| Compound | Case | Functional | Remark | Result |
|---|---|---|---|---|
| reaction Al(CH3)3* → Al(CH3)2* + CH3* on Rh(211) precovered with 1.7 hfac per nm² | 1.78 nm² cell, hfac: hexafluoroacetylacetonate | RPBE//rev-vdW-DF2 | the layer rearranges into a higher form than its reference, and a lower one may exist; an adsorbed state may be short-lived; it may split as it lands; the layer has a lower arrangement that the search missed; the search may have missed a lower arrangement of the layer; the reactant is unbound in this method, so this means little | barrier height from the adsorbed reactant to the transition state 0.41 eV |
| CH3OH* → CH2OH* + H* on Mo(110) already carrying 6.2 × 10¹⁴ I adatoms/cm² | supercell area of 1.12 nm² | optB88-vdW//rev-vdW-DF2 | the same calculation in rev-vdW-DF2 missed its lab check on clean surfaces' barriers | barrier height from the adsorbed reactant to the transition state 1.20 eV; reverse activation barrier from the separately adsorbed products 1.02 eV; E_a,app (from the gas-phase reactant) 0.62 eV; change in transition-state energy from the clean surface, with both energies relative to the gas 0.71 eV |
| transfer of one oxygen atom from HCOOH* to the surface, leaving CHOH*, on Ir(111) initially covered with 1.9 EtCp groups/nm² | supercell area of 1.61 nm² | optB88-vdW//rev-vdW-DF2 | the same calculation in rev-vdW-DF2 missed its lab check on clean surfaces' barriers | barrier height from the adsorbed reactant to the transition state 0.87 eV; reverse activation barrier from the separately adsorbed products 0.63 eV |